At the r2SCAN level, zinc blende GeC (+2% equibiaxial strain in (001), other strain components zero) shows a total energy per atom referenced to zero strain of 12.19 meV per atom and a half-trace of the in-plane stress tensor (compression negative) of 8.488 GPa.
According to PET-OMat-S (machine-learned potential), trigonal Nb₂ZrHf₃N₆ (P3m1) (+2.4% equibiaxial strain in (0001), other strain components zero) has a total energy per atom referenced to zero strain of 22.55 meV per atom and a half-trace of the in-plane stress tensor (compression negative) of 12.49 GPa.
According to CHGNet 0.3.0 (machine-learned potential), trigonal NbTiBa₂S₆ (P-3m1) (ε = -2.4% along [1-100], all other strain components zero) has a total energy per atom referenced to zero strain of 2.088 meV per atom and an applied uniaxial stress (σ > 0 for tension) of -1.230 GPa.
At the PET-OMat-S (machine-learned potential) level, Ta2NbAl9 (Fmmm) (+0.8% uniaxial strain along [001]) shows a total energy per atom referenced to zero strain of 0.771 meV per atom and an applied uniaxial stress (σ > 0 for tension) of 1.975 GPa.
At the LAK level, monoclinic SnK₂GeCl₆ (Pm) (biaxially strained by +0.75% in the (100) plane) shows a total energy per atom referenced to zero strain of 0.079 meV per atom and a half-trace of the in-plane stress tensor (compression negative) of 0.160 GPa.
According to LDA, zinc blende InSb (+0.8% [111] uniaxial strain) has a total energy per atom referenced to zero strain of 0.460 meV per atom and an applied uniaxial stress (σ > 0 for tension) of 0.559 GPa.
At the GFN1-xTB (tight binding) level, B1 VC (+1.6% equibiaxial strain in (001), other strain components zero) shows a total energy per atom referenced to zero strain of 8.179 meV per atom and a half-trace of the in-plane stress tensor (compression negative) of 7.757 GPa.
According to PBE, orthorhombic Ge₇Si (Cmm2) (biaxially strained by -1% in the (001) plane) has a total energy per atom referenced to zero strain of 2.083 meV per atom and a half-trace of the in-plane stress tensor (compression negative) of -1.440 GPa.
At the MACE-MPA-0 (machine-learned potential) level, orthorhombic Nb₆W (Fmmm) (+1.2% [100] uniaxial strain) shows a total energy per atom referenced to zero strain of 1.701 meV per atom and an applied uniaxial stress (σ > 0 for tension) of 2.534 GPa.
According to PET-OMat-S (machine-learned potential), Au3In2 (P-3m1) (-1% uniaxial strain along [11-20]) has a total energy per atom referenced to zero strain of -0.511 meV per atom and an applied uniaxial stress (σ > 0 for tension) of 0.605 GPa.
At the PW91 level, Hg5S3Se2 (R3m) (+2% biaxial strain in the (0001) plane) shows a total energy per atom referenced to zero strain of 5.724 meV per atom and a half-trace of the in-plane stress tensor (compression negative) of 1.594 GPa.
At the MACE-MPA-0 (machine-learned potential) level, orthorhombic ZrHf₃O₈ (Amm2) (+1.8% [010]/[100] shear strain) shows a total energy per atom referenced to zero strain of 2.028 meV per atom and a τ_shear of 3.165 GPa.
According to PBE, trigonal VNbTaN₃ (P3m1) (biaxially strained by +1.2% in the (0001) plane) has a total energy per atom referenced to zero strain of 6.414 meV per atom and a half-trace of the in-plane stress tensor (compression negative) of 8.356 GPa.
At the LDA level, Si2GeSn (P-4m2) (-1.2% biaxial strain in the (001) plane) shows a total energy per atom referenced to zero strain of 2.819 meV per atom and a half-trace of the in-plane stress tensor (compression negative) of -1.573 GPa.
At the SevenNet-0 (machine-learned potential) level, HfMo2 (Fd-3m) (+1% uniaxial strain along [110], other dimensions held) shows a total energy per atom referenced to zero strain of 1.451 meV per atom and an applied uniaxial stress (σ > 0 for tension) of 2.534 GPa.
At the PET-OMat-S (machine-learned potential) level, RuIrCo (P3m1) (+1% uniaxial strain along [11-20]) shows a total energy per atom referenced to zero strain of 1.706 meV per atom and an applied uniaxial stress (σ > 0 for tension) of 4.062 GPa.
According to GFN1-xTB (tight binding), monoclinic AlGa₂PAs₂ (Cm) (biaxially strained by -1% in the (001) plane) has a total energy per atom referenced to zero strain of 1.539 meV per atom and a half-trace of the in-plane stress tensor (compression negative) of -1.111 GPa.
According to r2SCAN, tetragonal NbP (I4₁md) (biaxially strained by +1% in the (001) plane) has a total energy per atom referenced to zero strain of 3.820 meV per atom and a half-trace of the in-plane stress tensor (compression negative) of 3.641 GPa.
At the PET-OMAD-S (machine-learned potential) level, orthorhombic Ga₃AsSb₂ (Imm2) (ε = -2.4% along [100], all other strain components zero) shows a total energy per atom referenced to zero strain of 4.830 meV per atom and an applied uniaxial stress (σ > 0 for tension) of -2.501 GPa.
According to PET-MAD-S 1.6 (machine-learned potential), a 2D sheet of BN (-1.2% uniaxial strain along the shortest lattice vector) has a total energy per atom referenced to zero strain of 2.971 meV per atom and a 2D uniaxial stress σ (positive in tension) of -3.018 N/m.
According to GFN1-xTB (tight binding), β-Si₃N₄ (P6₃/m) (+1.2% [11-20] uniaxial strain) has a total energy per atom referenced to zero strain of 1.189 meV per atom and an applied uniaxial stress (σ > 0 for tension) of 2.816 GPa.
At the LDA level, CuAu-ordered AlGaAs₂ (+1% [001] uniaxial strain) shows a total energy per atom referenced to zero strain of 0.523 meV per atom and an applied uniaxial stress (σ > 0 for tension) of 0.796 GPa.
At the PBE level, cubic AlCsO₂ (Fd-3m) (+2% equibiaxial strain in (001), other strain components zero) shows a total energy per atom referenced to zero strain of 7.720 meV per atom and a half-trace of the in-plane stress tensor (compression negative) of 3.546 GPa.
According to MACE-MPA-0 (machine-learned potential), α-WO₃ (P4/nmm) (biaxially strained by -4.5% in the (110) plane) (remark: doubtful) has a total energy per atom referenced to zero strain of 107.4 meV per atom and a half-trace of the in-plane stress tensor (compression negative) of -31.38 GPa.
According to r2SCAN, orthorhombic Ti₂PbBaO₆ (Imm2) (biaxially strained by -1.5% in the (001) plane) has a total energy per atom referenced to zero strain of 6.208 meV per atom and a half-trace of the in-plane stress tensor (compression negative) of -5.320 GPa.
According to MACE-MPA-0+D3(BJ) (machine-learned potential), a sheet of SnPtS2Se2 (+2% uniaxial strain in its plane, at right angles to a shortest lattice vector) has a total energy per atom referenced to zero strain of 3.159 meV per atom and a 2D uniaxial stress σ (positive in tension) of 1.305 N/m.
According to PBEsol, orthorhombic Co₃La₂ (Cmce) (+2% equibiaxial strain in (001), other strain components zero) (remark: doubtful) has a total energy per atom referenced to zero strain of 8.021 meV per atom.
According to rev-vdW-DF2, GeH2 (P43212) (+1.12% shear strain between [100] and [001]) has a total energy per atom referenced to zero strain of 0.053 meV per atom and a τ_shear of 0.099 GPa.
At the rigid-ion Morse (force field) level, LiNbO3-type SnMnO₃ (biaxially strained by -1.5% in the (0001) plane) shows a total energy per atom referenced to zero strain of 4.868 meV per atom and a half-trace of the in-plane stress tensor (compression negative) of -4.463 GPa.
At the PET-OMat-S (machine-learned potential) level, CsH2PO4 (P21) (-0.8% biaxial strain in the (001) plane) shows a total energy per atom referenced to zero strain of 0.361 meV per atom and a half-trace of the in-plane stress tensor (compression negative) of -0.473 GPa.
At the PET-OMAD-S (machine-learned potential) level, hexagonal SiGe (P6₃mc) (-4.5% equibiaxial strain in (11-20), other strain components zero) shows a total energy per atom referenced to zero strain of 54.90 meV per atom and a half-trace of the in-plane stress tensor (compression negative) of -10.07 GPa.
At the LDA level, trigonal ZrHfS₂Se₂ (P3m1) (biaxially strained by -1.2% in the (0001) plane) shows a total energy per atom referenced to zero strain of 3.356 meV per atom and a half-trace of the in-plane stress tensor (compression negative) of -2.058 GPa.